Simulation summary

Formula & Symmetry & System & Functional & Remark & Result \\
\hline
bond scission of adsorbed CH2C(C)CH that gives CH2CC* and CH* on the Al-terminated (100) surface of RuAl & - & - & optB88-vdW//rev-vdW-DF2 & the same calculation in rev-vdW-DF2 missed its lab check & reaction barrier measured from the adsorbed reactant 1.32 eV \\
amorphous SiO2 with a surface OH concentration of 4.1 per nm² & - & reaction O-H* + O-Co(C5H5)* → (O)2Co* + CpH (later ligand exchange; following O-H* + CoCp2 → O-Co(C5H5)* + CpH; the grafted Co is bonded to one O and one OH of the surface), 1.45 nm² surface cell & r²SCAN+rVV10 & this method missed its lab check on barriers; a spin crossing wasn't calculated; one patch of a glass that a learned potential made & activation energy 1.08 eV; reverse activation barrier measured from the adsorbed final state 0.58 eV; overall barrier height, largest energy difference between any state and a later, higher one, counting desorption 1.83 eV \\
H-covered diamond(111) & - & reaction CH3(g) + H* → CH4(g) (abstraction by a radical) at a surface C atom, 0.88 nm² cell & RPBE//r²SCAN+rVV10 & r2SCAN+rVV10 missed its lab check on barriers & forward reaction barrier from the adsorbed state 0.43 eV; ETS − E(separated reactants) 0.48 eV; reverse activation barrier measured from the adsorbed final state 0.86 eV; overall barrier height, largest energy difference between any state and a later, higher one, counting desorption 0.48 eV \\
near-interfacial V_O in an amorphous HfO2/InGa3Zn2O8 bilayer, both layers amorphous & - & 0.7 Å from interface 2 in a-InGa3Zn2O8, coordinated by 1 Ga, 1 Hf and 1 Zn & DFT-r2SCAN & one site in one model; one charge is only metastable; the glass itself may hold the carrier; not converged with the cell's size; a lower structure may be missing; the same calculation in HSE06 missed its lab check & ε(+2/0) − E_VBM, a-InGa3Zn2O8 2.31 eV \\
P substituting for W at the coincidence interface of tetragonal WSi2(110) with Ti-terminated TiN(111) & - & substituting on the most compressed W site, one solute atom per 0.71 nm², matched at 4:9 surface cells, rotated by 0.2°, TiN strained by 1.2% and 0.4% & DFT-r2SCAN & not checked against measurements; an idealized interface, with no sites tried inside the TiN & solute segregation energy, referenced to a substitutional site in bulk WSi2 (negative values favour segregation) -0.52 eV \\
gas-phase Ni(CH2CHCH2)2 + SiH4 silylation product complex before separation into Ni(CH2CHCH2)(SiH3) and CH3CHCH2 & - & S = 0 & PW6B95-D3(BJ)//ωB97X-D3(BJ) & not checked against measurements & H − H(separated reactants) at 298 K -49.4 kJ/mol \\
free-standing (101) slab of polar orthorhombic (Pca21) HfO2 with 8 cation layers & - & polar axis c, with 1 × (O²⁻ added on the positive face and O²⁻ taken off on the negative face) per 36 Å² cell & r²SCAN+rVV10 & the same calculation in HSE06 missed its lab check; the k-mesh can miss a band edge & ionization energy from the bulk VBM at the positive polar surface 6.78 eV; ionisation potential from the bulk valence band maximum at the negatively polarised face 5.47 eV \\
tetragonal (P42/nmc) ZrO2 with Ce on 6.25% of the cation sites & - & clamped to the polar phase's (001) plane at -2% biaxial strain, in its own lowest orientation, one quasi-random Zr30Ce2O64 cell & r²SCAN+rVV10 & not checked against measurements & shortest pseudocubic lattice parameter 4.986 Å; intermediate edge length of the pseudocubic cell 5.145 Å; long-axis lattice parameter of the pseudocubic cell 5.183 Å \\
ZrSi2 & Cmcm & chlorine replacing silicon, 4c Si position, closest atom Si at 2.60 Å & LAK + defect scattering theory & not checked against measurements & Tr(Δρ0)/(3c) (c → 0) 54.3 μΩ cm per at.% \\
initially bare W(110), after adsorbing 4.7 O per nm² & - & reaction H2O(g) → O(surface) + H2(g), 0.85 nm² cell & RPBE//r²SCAN+rVV10 & r2SCAN+rVV10 missed its lab check & average reaction energy from zero to this coverage -1.48 eV \\
Br⁻ production by DEA to gas-phase SOBr with SO as the neutral fragment & - & - & PBE0-D3(BJ)//ωB97X-D3(BJ) & not checked against measurements & thermochemical threshold at 0 K -1.35 eV \\
atomic H adsorbed on bare Pt(111) & - & coverage 0.94 per nm² & RPA@PBEsol//r²SCAN+rVV10 & - & binding energy to the surface (negative if bound) -2.77 eV \\